Computed values

r2SCAN+rVV10 shifted to the HSE06 gap predicts that CsRbAu2O2 [Amm2] has an a-axis refractive index at 589 nm of 2.48, a refractive index for 589 nm light polarised parallel to the b-axis of 1.84 and a real part of the refractive index for E ∥ c at 589 nm of 1.94.